First-principles data

[r2SCAN] glassy In2O3, In atom (bonded to 6 O; 2.89 Å from the defect) at interstitial H (charge -1; as H on metal; nearest metals In at 1.8 Å, In at 2.0 Å, In at 2.9 Å, In at 3.1 Å and In at 3.1 Å) (remark: not checked against measurements; a learned potential made the glass; usually not the lowest form at this charge; includes a lasting rearrangement of the glass; without the cell's charged background, about 0.2 eV higher per unit of positive charge; with the core hole its sign may differ): initial-state In 1s core-level binding energy shift relative to the In average in the defect-free film = -0.08 eV, In 1s BE shift (initial state only, same atom, defective minus pristine) = -0.16 eV
[r2SCAN] amorphous InGaO_x (In/Ga = 2/1), In atom (bonded to 6 O; to 5 O without the defect; 3.30 Å from the defect) at an O vacancy holding one H (charge +1; as H on metal; the missing O was bonded to 4 In; nearest metals In at 2.0 Å, In at 2.3 Å, In at 2.4 Å, In at 2.5 Å and In at 3.3 Å) (remark: not checked against measurements; a learned potential made the glass; includes a lasting rearrangement of the glass; without the cell's charged background, about 0.2 eV higher per unit of positive charge; with the core hole its sign may differ): initial-state In 1s core-level binding energy shift relative to the In average in the defect-free film = -0.07 eV, In 1s BE shift (initial state only, same atom, defective minus pristine) = -0.36 eV
[r2SCAN] amorphous InZnO_x (In/Zn = 5/1), In atom (bonded to 6 O; 3.89 Å from the defect) at an O vacancy holding two H (charge 0; as two H on metals; the missing O was bonded to 2 In and 1 Zn; nearest metals Zn at 2.0 Å, In at 2.2 Å, In at 2.5 Å, Zn at 2.7 Å and In at 3.5 Å) (remark: not checked against measurements; a learned potential made the glass; includes a lasting rearrangement of the glass; with the core hole its sign may differ): initial-state In 1s core-level binding energy shift relative to the In average in the defect-free film = -0.56 eV, In 1s BE shift (initial state only, same atom, defective minus pristine) = -0.14 eV
[r2SCAN] amorphous In-Ga-Zn oxide (In:Ga:Zn = 1:3:6), In atom (bonded to 6 O; to 5 O without the defect; 2.75 Å from the defect) at interstitial H (charge -1; as a hydroxyl; nearest metals Zn at 2.5 Å, Zn at 2.6 Å, In at 2.7 Å, In at 2.8 Å and In at 3.1 Å) (remark: not checked against measurements; a learned potential made the glass; metals trap two of the electrons, and in HSE06 such forms are almost never as stable as charge +1; without the cell's charged background, about 0.2 eV higher per unit of positive charge; with the core hole its sign may differ): initial-state In 1s core-level binding energy shift relative to the In average in the defect-free film = 0.00 eV, In 1s BE shift (initial state only, same atom, defective minus pristine) = 0.07 eV
[r2SCAN] amorphous InZnO_x (In/Zn = 2/1), In atom (bonded to 6 O; 3.61 Å from the defect) at two interstitial H from a split H2 (charge 0; as one H on metal and a hydroxyl; the metals nearest to either H are Zn at 1.6 Å, Zn at 2.4 Å, In at 2.5 Å, Zn at 2.6 Å and In at 2.7 Å) (remark: not checked against measurements; a learned potential made the glass; with the core hole its sign may differ): initial-state In 1s core-level binding energy shift relative to the In average in the defect-free film = -0.29 eV, In 1s BE shift (initial state only, same atom, defective minus pristine) = 0.09 eV
[r2SCAN] amorphous InGaO_x (In/Ga = 1/2), In atom (bonded to 6 O; 2.95 Å from the defect) at interstitial H (charge +1; as a hydroxyl; nearest metals Ga at 2.4 Å, In at 2.6 Å, In at 2.7 Å, In at 2.9 Å and Ga at 3.1 Å) (remark: not checked against measurements; a learned potential made the glass; without the cell's charged background, about 0.2 eV higher per unit of positive charge; with the core hole its sign may differ): initial-state In 1s core-level binding energy shift relative to the In average in the defect-free film = 0.18 eV, In 1s BE shift (initial state only, same atom, defective minus pristine) = 0.18 eV
[r2SCAN] amorphous indium gallium zinc oxide with an atomic ratio of In:Ga:Zn = 2:1:3, In atom (neighbours O at 2.07, 2.07, 2.12, 2.13 and 2.19 Å; nearest metal Zn at 2.92 Å; 2.51 Å from the defect) at interstitial H (charge +1; as a hydroxyl; nearest metals Ga at 2.5 Å, In at 2.5 Å, Ga at 2.8 Å, Zn at 2.9 Å and In at 2.9 Å) (remark: not checked against measurements; a learned potential made the glass; without the cell's charged background, about 0.2 eV higher per unit of positive charge; with the core hole its sign may differ): initial-state In 1s core-level binding energy shift relative to the In average in the defect-free film = 0.13 eV, In 1s BE shift (initial state only, same atom, defective minus pristine) = 0.36 eV
[r2SCAN] amorphous InZnO_x (In/Zn = 1/3), In atom (bonded to 5 O; 3.91 Å from the defect) at an O vacancy holding one H (charge +1; as H on metal; the missing O was bonded to 1 In and 3 Zn; nearest metals Zn at 1.8 Å, Zn at 2.0 Å, In at 2.4 Å, Zn at 2.5 Å and Zn at 3.0 Å) (remark: not checked against measurements; a learned potential made the glass; without the cell's charged background, about 0.2 eV higher per unit of positive charge; with the core hole its sign may differ): initial-state In 1s core-level binding energy shift relative to the In average in the defect-free film = -0.01 eV, In 1s BE shift (initial state only, same atom, defective minus pristine) = 0.17 eV
[r2SCAN] amorphous InZnO_x (In/Zn = 1/2), In atom (bonded to 4 O; to 6 O without the defect; 2.64 Å from the defect) at an O vacancy with two H 4.1 and 4.2 Å away (charge 0; as two H on metals; the missing O was bonded to 4 In; the metals nearest to the vacant site are In at 2.3 Å, In at 2.6 Å, In at 2.6 Å, In at 2.8 Å and Zn at 3.0 Å) (remark: not checked against measurements; a learned potential made the glass; with the core hole its sign may differ): initial-state In 1s core-level binding energy shift relative to the In average in the defect-free film = 0.29 eV, In 1s BE shift (initial state only, same atom, defective minus pristine) = 0.26 eV
[r2SCAN] amorphous InGaO_x (In/Ga = 1/1), In atom (bonded to 6 O; to 5 O without the defect; 2.91 Å from the defect) at interstitial H (charge -1; as a hydroxyl; nearest metals Ga at 2.3 Å, Ga at 2.6 Å, In at 2.6 Å, Ga at 2.7 Å and In at 2.7 Å) (remark: not checked against measurements; a learned potential made the glass; metals trap two of the electrons, and in HSE06 such forms are almost never as stable as charge +1; includes a lasting rearrangement of the glass; without the cell's charged background, about 0.2 eV higher per unit of positive charge; with the core hole its sign may differ): initial-state In 1s core-level binding energy shift relative to the In average in the defect-free film = -0.27 eV, In 1s BE shift (initial state only, same atom, defective minus pristine) = -0.32 eV
[r2SCAN] underdense amorphous InGaZnO4 of density 5.24 g/cm³, In atom (bonded to 5 O; 3.83 Å from the defect) at an O vacancy with one H 2.1 Å away (charge -1; as H on metal; the missing O was bonded to 2 Ga and 1 Zn; the metals nearest to the vacant site are Ga at 1.4 Å, Ga at 1.4 Å, Zn at 1.9 Å, Ga at 3.8 Å and In at 3.8 Å) (remark: not checked against measurements; a learned potential made the glass; metals trap two of the electrons, and in HSE06 such forms are almost never as stable as charge +1; without the cell's charged background, about 0.2 eV higher per unit of positive charge; with the core hole its sign may differ): initial-state In 1s core-level binding energy shift relative to the In average in the defect-free film = -0.08 eV, In 1s BE shift (initial state only, same atom, defective minus pristine) = 0.04 eV
[r2SCAN] amorphous In-Ga oxide (In:Ga = 3:1), In atom (bonded to 6 O; 3.19 Å from the defect) at an O vacancy (charge +2; the missing O was bonded to 3 In; nearest metals In at 2.5 Å, In at 2.6 Å, In at 2.9 Å, Ga at 3.1 Å and In at 3.2 Å) (remark: not checked against measurements; a learned potential made the glass; includes a lasting rearrangement of the glass; without the cell's charged background, about 0.2 eV higher per unit of positive charge; with the core hole its sign may differ): initial-state In 1s core-level binding energy shift relative to the In average in the defect-free film = 0.30 eV, In 1s BE shift (initial state only, same atom, defective minus pristine) = 0.04 eV